DFT results

| Crystal | Symmetry | System | Theory | Remark | Result |
|---|---|---|---|---|---|
| Mo6TaTi | P4/mmm | Ti-site Zr, 1 in 4 | MS2 | - | average DOS within approximately ±0.4 eV of the Fermi level 0.629 states/eV per atom |
| ordered Ga0.75Al0.25As | P3m1 | - | GGA-PBE | - | unit cell dimension a 4.062 Å; c-axis lattice parameter 13.37 Å |
| molybdenite (molybdenum(IV) sulfide) | P6_3/mmc | S-site As, under +1.5% of biaxial strain in the (0001) plane, 1 in 16 | PET-OMat-S+D3(BJ) (machine-learned potential) | - | energy of substitution 1.64 eV |
| GeSb2Se4 | R3m | sheet, 1 layer | r²SCAN | doubtful: it includes the strain energy of another functional's geometry | E_form -0.21 eV/atom |
| MoNbS4 | C2/m | nanosheet, 2 layers | PBE+D3(BJ) | - | average DOS within approximately ±0.2 eV of the Fermi level 0.487 states/eV per atom |
| Ga2PSb | P-4m2 | under +1% of biaxial strain in the (001) plane | revPBE | - | calculated maximum bandgap in the neighbourhood of the Fermi energy 0.251 eV; calculated HOMO-LUMO gap 0.251 eV |
| ordered Cd0.5Zn0.5S0.5Se0.5 (11-20) surface | P3m1 | 8.2 Å film | GGA-PBEsol | - | CBM depth below vacuum 4.18 eV |
| titanium monosilicide (0 1 0) surface | Cmmm | 8.2 Å film | PET-OMat-S (machine-learned potential) | - | specific surface energy 1.03 J m⁻² |
| Ru4Pb4O13 | I-4m2 | neutral Pb vacancy, 42-atom cell | GGA-PBE | - | average DOS within approximately ±0.4 eV of the Fermi level 0.546 states/eV per atom |
| Ge2Si5C | Pm | - | GGA-PBEsol | - | average DOS within approximately ±0.4 eV of the Fermi level 0.132 states/eV per atom |
| Au3AgIn | P3m1 | neutral Au vacancy (next to 3 Ag, 6 Au and 2 In), 30-atom cell, from the pure elements | GGA-PBEsol | doubtful | defect formation enthalpy ΔHf 0.31 eV |
| TaVC2 | P4/mmm | - | PET-OMat-S (machine-learned potential) | - | lowest optical phonon frequency at Γ (imaginary shown as negative) 200.0 cm⁻¹ |